Computed values

Crystal & Space group & System & Method & Lowest of the three local vibrational mode energies of C (host atoms fixed) [meV] & C LVM energy (middle of 3 modes, fixed host) [meV] & Energy of the highest of the three local vibrational modes of C in a frozen host lattice [meV] \\
\hline
zirconium disilicide & Cmcm & interstitial carbon ($\mathrm{C_{i}}$), lowest-energy site, C coordinated by 3 Si and 2 Zr & r2SCAN & 72 & 80 & 90 \\